| crystal | space group | system | functional | remark | result |
|---|---|---|---|---|---|
| h-BN | - | +1% axial strain in the [0001] direction | rev-vdW-DF2 | doubtful | hole eff. mass (directional harmonic avg.) 0.987 m_e |
| TiNiGeSi | Pm, no. 6 | - | PBE | - | electronic DOS in a window of about ±0.2 eV centered on the Fermi energy 0.639 states/eV per atom |
| TiV | Cmmm, no. 65 | - | PBE | - | ΔEf 0.1 eV per atom |
| TiRuV4W2O20 | Pm, no. 6 | +2.4% axial strain in the [001] direction | PBE | - | V/N 16 Å3/atom |
| perovskite RbMnF3 | - | -1.5% isotropic strain within the (001) plane | PBE+U | - | maximum site-projected spin moment 4.622 μB |
| MoCrC2 | P6_3/mmc, no. 194 | +1% isotropic strain within the (0001) plane | PBEsol | - | calculated E_gap 0.0 eV |
| stannite Cu2MnSnSe4 | I-42m, no. 121 | - | r²SCAN | - | net spin moment 0.6 μ_B/atom |
| AlTaO4 | C2/m, no. 12 | -1.2% isotropic strain within the (001) plane | PBE0@PBE | - | calculated E_gap 6.7 eV |
| FeCoNi2B4 | Pm | - | revTPSS | - | calculated E_gap 0.0 eV |
| InGaSe2 | P63mc | - | PET-OMAD-S+D3(BJ) (machine-learned potential) | - | ΔEf -0.4 eV per atom |
| ZrSiC2 | P3m1, no. 156 | - | PBE | - | ΔEf 0.0 eV per atom |
| GeZn2O3 | P63mc | - | r²SCAN | - | calculated minimum direct energy gap 0.728 eV |
| Mn3Pt | Pm-3m, no. 221 | - | MACE-MPA-0 (machine-learned potential) | not the ground state | GH 80.00 GPa; Young's modulus E in the Hill approximation 199.8 GPa; C11 191.5 GPa; C12 103.3 GPa; C44 119.1 GPa; Hill-averaged Poisson ratio 0.249 |
| La2Mn3Si2 | P2_1/c, no. 14 | - | PBE | - | V/N 20 Å3/atom |
| Mo2Rh2Cu | I4mm, no. 107 | - | PBE | - | electronic DOS in a window of about ±0.2 eV centered on the Fermi energy 0.802 states/eV per atom |
| Cs4SnS4 | P-43m, no. 215 | - | HSE06@PBE | - | calculated E_gap 3.2 eV |